r2SCAN+rVV10 gives CuSnTaS5 in P2_1/m an electron density-of-states effective mass of 1.18 m_0, a lightest principal electron mass of 0.22 m_0, a vertical energy gap from the conduction band edge to the next band up of 0.09 eV, a DOS effective mass md* for holes of 2.84 m_0, a hole effective mass in the lightest direction of 0.47 m_0 and an energy separation between the highest and second-highest valence bands at the VBM k-point of 0.26 eV.

DFT (r2SCAN) gives Li2PdPt in R-3m a 300 K resistivity of 8-nm-wide square nanowires calculated with the r²SCAN functional of 8.1 μΩ-cm.

DFT (PBEsol) predicts that TaVH3 in Cmme (compare: mixture) has a V_PBEsol of 7.81 A^3/atom, an E_f (PBEsol) of -0.213 eV/atom and a largest atomic magnetic moment calculated with the PBEsol functional of 0.00 μB.

G0W0 with spin-orbit coupling gives CsGaSbBr7 in Cmc2_1 a computed electronic band gap of 4.7 eV.